A surface O atom (bonded to 2 Ga, and to Hf of the adsorbate; 0.2 Å below the adsorbate-free surface's top heavy atom) beside intact adsorbed HfCp(NMe2)3 on bare amorphous InGaZnO4 (coverage 0.86 per nm²) was studied in PBEsol ΔSCF on r2SCAN+rVV10 geometries (remark: its lab check passed, but had no case like this; one small patch, and a learned potential made the glass), where its core-level O 1s binding energy (from the vacuum level of the adsorbate-free surface, calibrated to one measured line) equals 536.01 eV and its core-level O 1s binding-energy shift (relative to the substrate's own line) equals -0.08 eV.
Within r2SCAN ΔSCF on r2SCAN+rVV10 geometries, a surface O atom (bonded to Si, and to Si of the adsorbate; 0.3 Å below the adsorbate-free surface's top heavy atom) beside the adsorbed product of the step O-SiMe3* + H2O2 → O-SiMe2(OMe)* + H2O (earlier: SiMe3(NMe2) binds at O-H and loses NMe2 as HNMe2) on α-cristobalite SiO2(101) with 4.9 single silanols per nm² (coverage 0.61 per nm²) (remark: its lab check passed, but had no case like this; the product may have lower forms) is found to have a core-level O 1s binding energy (from the vacuum level of the adsorbate-free surface, calibrated to one measured line) of 537.67 eV, a core-level O 1s binding-energy shift (relative to the substrate's own line) of -0.30 eV, an initial-state part of the O 1s shift (relative to the substrate's own line) of -0.23 eV and a final-state (screening) part of the O 1s shift (relative to the substrate's own line) of -0.07 eV.
A surface O atom (bonded to H and 3 Al; donating an H bond to O; 0.1 Å below the adsorbate-free surface's top heavy atom) beside reacted acetylacetone (enol) (split into C5H7O2 (on Al) and H (on O)) on clean α-Al2O3(0001) (coverage 0.73 per nm²) was studied in HSE06 ΔSCF on r2SCAN+rVV10 geometries (remark: other products may be lower), where its core-level O 1s binding energy (from the vacuum level of the adsorbate-free surface, calibrated to one measured line) equals 537.88 eV and its core-level O 1s binding-energy shift (relative to the substrate's own line) equals 2.64 eV.
Within r2SCAN ΔSCF on r2SCAN+rVV10 geometries, a surface O atom (bonded to 2 H and Hf; donating an H bond to Br; 0.4 Å above the adsorbate-free surface's top heavy atom) beside reacted HBr (split into Br (on Hf) and H (on O)) on monoclinic HfO2(-111) hydroxylated to 2.3 bridged and 2.3 terminal OH groups/nm² (coverage 0.76 per nm²) (remark: its lab check passed, but had no case like this; other products may be lower) is found to have a core-level O 1s binding energy (from the vacuum level of the adsorbate-free surface, calibrated to one measured line) of 538.59 eV, a core-level O 1s binding-energy shift (relative to the substrate's own line) of 3.39 eV, an initial-state part of the O 1s shift (relative to the substrate's own line) of 1.56 eV and a final-state (screening) part of the O 1s shift (relative to the substrate's own line) of 1.83 eV.
Within HSE06 ΔSCF on r2SCAN+rVV10 geometries, a surface O atom (bonded to H and Zn, and to Zr of the adsorbate; donating an H bond to O; 0.6 Å above the adsorbate-free surface's top heavy atom) beside the adsorbed product of the step O-H* + ZrCl4 → O-ZrCl3* + HCl on hydroxylated wurtzite ZnO(0001), with 5.6 bridging OH per nm² (coverage 0.92 per nm²) (remark: its lab check passed, but had no case like this; the slab has an unscreened polarization field; the slab's own field lowers the top's lines by roughly 0.2 eV against the substrate's; the product may have lower forms) is found to have a core-level O 1s binding energy (from the vacuum level of the adsorbate-free surface, calibrated to one measured line) of 534.10 eV and a core-level O 1s binding-energy shift (relative to the substrate's own line) of 0.99 eV.
Within PBEsol ΔSCF on r2SCAN+rVV10 geometries, a surface O atom (bonded to 3 Mo, and to Mo of the adsorbate; 0.1 Å above the adsorbate-free surface's top heavy atom) beside reacted Mo(CO)6 (split into C5MoO5 (on Mo and O) and CO (on Mo)) on p(2×1)-O/Mo(110) (0.5 ML, threefold hollow) (coverage 0.89 per nm²) (remark: its lab check passed, but had no case like this; other products may be lower) is found to have a core-level O 1s binding energy (from the Fermi level, calibrated to one measured line) of 531.09 eV.
A surface O atom (bonded to Ir, and to Ta of the adsorbate; 0.8 Å above the adsorbate-free surface's top heavy atom) beside reacted TaCl5 (split into Cl4Ta (on Ir and O) and Cl (on Ir)) on Ir(111) surface with a 1/4 ML (2×2) oxygen overlayer in fcc hollow sites (coverage 0.98 per nm²) was studied in PBEsol ΔSCF on r2SCAN+rVV10 geometries (remark: its lab check passed, but had no case like this; other products may be lower), where its core-level O 1s binding energy (from the Fermi level, calibrated to one measured line) equals 529.92 eV.
Within PBEsol ΔSCF on r2SCAN+rVV10 geometries, an O atom (in C3H2CoNO4; bonded to C; one of 3 alike) of reacted Co(CO)3(NO) (turned into C3HCoNO4 (with H from the slab, on H and Ru)) on Ru(0001) fully covered with fcc-site H (coverage 0.99 per nm²) (remark: its lab check passed, but had no case like this; other products may be lower; a charge-transfer final state, so the main line may lie higher) is found to have a core-level O 1s binding energy (from the Fermi level, calibrated to one measured line) of 533.12 eV.
Within r2SCAN ΔSCF on r2SCAN+rVV10 geometries, an O atom (bonded to C, and to Al and Ru of the surface) of intact adsorbed CF3COOH on clean RuAl(110) (coverage 1.00 per nm²) (remark: its lab check passed, but had no case like this) is found to have a core-level O 1s binding energy (from the Fermi level, calibrated to one measured line) of 531.39 eV.
An O atom (in CO; bonded to C, and to 2 W of the surface) of the adsorbed product of the step Mo(CO)6 → Mo(CO)5* + CO* on bare (110)-oriented tungsten surface (coverage 0.88 per nm²) was studied in r2SCAN ΔSCF on r2SCAN+rVV10 geometries (remark: its lab check passed, but had no case like this; the product may have lower forms), where its core-level O 1s binding energy (from the Fermi level, calibrated to one measured line) equals 531.84 eV.